Computed values

* monoclinic rubidium potassium thallium iodide RbK2TlI4 (space group P2/m): DFT (PBEsol) formation energy -1.41 eV per atom